Computed values

With r2SCAN, we obtain for a (100) slab of lithium trisilicate (Li2Si3O7) [Cmc21] a surface energy per unit area of 0.31 J/m^2. Calculations on a (111) slab of sodium silver oxide Na4Ag2O [P4/nmm] with r2SCAN yield a surface energy per unit area of 0.34 J/m^2. Calculations on the (1-10) surface of CsW2(NO2)F14 [P-1] with r²SCAN+rVV10 yield a surface energy per unit area of 0.14 J/m^2. With r2SCAN, we obtain for the (100) surface of ZrOsSb [F-43m] a surface energy per unit area of 1.57 J/m^2. With r²SCAN+rVV10, we obtain for a (102) slab of oxygen difluoride (OF2) [Aea2] a surface energy per unit area of 0.10 J/m^2. Calculations on a (010) slab of rubidium bismuth oxide RbBiO2 [C2/c] with r2SCAN yield a surface energy per unit area of 0.18 J/m^2. Calculations on the (111) surface of PbGd2S4 [I-42d] with r2SCAN (remark: perhaps lowered by a distortion) yield a surface energy per unit area of 0.59 J/m^2. Calculations on the (0001) γ-manganous sulfide surface [P63mc] with r²SCAN+rVV10 (remark: may be polar) yield a surface energy per unit area of 1.06 J/m^2. Calculations on the (111) Sr2CaSbO6 surface [P21/c] with r2SCAN yield a surface energy per unit area of 0.84 J/m^2. With r²SCAN+rVV10, we obtain for a (11-20) slab of indium aluminum bismuth antimonide In3Al2BiSb4 [R3m] a surface energy per unit area of 0.58 J/m^2. Calculations on a (110) slab of cesium thallium indium arsenide Cs2TlInAs2 [Ibam] with r²SCAN+rVV10 (remark: perhaps lowered by a distortion) yield a surface energy per unit area of 0.27 J/m^2. Calculations on a (321) slab of Cu-Ga-Al compound Cu3Ga3Al4 [Im-3m] with r2SCAN yield a surface energy per unit area of 0.82 J/m^2. Calculations on the (3-1-21) surface of LiCo3Ni4Si14 [R3] (no spin) with r2SCAN yield a surface energy per unit area of 1.25 J/m^2. With r2SCAN, we obtain for a (210) slab of lithium gallium hydride Li3GaH [Pm-3m] a surface energy per unit area of 0.52 J/m^2. With r2SCAN, we obtain for the (111) AgCu2AlGeS5 surface [Cc] (remark: may be polar) a surface energy per unit area of 0.52 J/m^2. With LDA, we obtain for a (11-20) slab of Rb-Au-Zn compound RbAuZn [P-3m1] a surface energy per unit area of 0.54 J/m^2.